First-principles data

AlGaBN3 (No. 6)
functional: RPBE
remark: doubtful: it includes the strain energy of another functional's geometry
E_mix (ref. AlB2N3 and AlGa2N3, both P3m1): 98.61 meV atom⁻¹